{"formula": "In3GaSe3S", "sg": "Pm, no. 6", "case": "2D sheet, thickness 1 layer", "xc": "r2SCAN+D3(BJ)", "remark": "doubtful", "ionization potential (IP) [eV]": 6.1}
{"formula": "(001)-oriented InGa2AlO6 surface", "sg": "C2/c, no. 15", "case": "7.8 Å thick film", "xc": "r²SCAN", "ionization potential (IP) [eV]": 6.5}
{"formula": "(010)-oriented Sr2PbSnO6 surface", "sg": "P2_1/c, no. 14", "case": "8.8 Å thick film", "xc": "PBEsol", "ionization potential (IP) [eV]": 6.0}
{"formula": "BaO", "case": "(10-10) film, about 8 Å thick, with Sr for the outermost Ba", "xc": "PBEsol", "ionization potential (IP) [eV]": 3.3}